Computed values

BiSb5SeTe8 (Cm), sheet, 2 layers by HSEsol (remark: doubtful) -> ionization energy 5.03 eV
(11$\bar{2}$0) ZrInSeS surface (R3m), 3.6 Å film by optB86b-vdW (remark: doubtful: it includes the strain energy of another functional's geometry) -> specific surface energy 0.66 J/m2
(0001) MnAu$_3$ surface (P6$_3$/mmc), 9.4 Å film by PBEsol (remark: not the ground state) -> average distance from each atom to its closest neighbor 2.800 Å, slab thickness d between the centres of the outermost atoms 7.110 Å, minimum interatomic distance 2.777 Å
(001) Mg$_2$La$_3$In$_4$ surface (C2/m), 17.2 Å film by r2SCAN -> specific surface energy 0.73 J/m2
ScZr9In2 (P4/mmm), neutral Zr-on-In antisite, 24-atom cell by r2SCAN -> mean density of states in a window of roughly ±0.4 eV centred on E$_F$ 1.167 states/eV per atom
Nb$_3$MoCo$_3$ (P6mm) by PBEsol -> bulk modulus 241 GPa
VCu3O6 (Cmc21) by HSE06 -> largest atomic spin magnetic moment 0.767 μB
Ti$_2$MoAl$_3$ (Cmmm) by r2SCAN+SOC (remark: doubtful: it includes the strain energy of another functional's geometry) -> formation energy -0.39 eV per atom
Ge$_6$SSe$_4$Te (P3m1), neutral sulfur-on-selenium antisite (SSe) (site 1 of 4), 36-atom cell, from the pure elements by optB86b-vdW (remark: doubtful: it includes the strain energy of another functional's geometry) -> formation energy E$_f$ -0.20 eV
(100) NbMo$_4$ surface (I4/m), 10.6 Å film by PBEsol -> work function 4.26 eV
In$_2$AlSb$_3$ (P1), silicon dopant on an antimony site (SiSb) (next to 3 Al, 1 In and 2 Sb), 1 in 18 by HSE06 -> mean density of states in a window of roughly ±0.4 eV centred on E$_F$ 0.333 states/eV per atom
(10$\bar{1}$0) Ti$_2$Co$_3$Ge surface (P6$_3$/mmc), 8.3 Å film by PBEsol -> mean density of states in a window of roughly ±0.2 eV centred on E$_F$ 1.213 states/eV per atom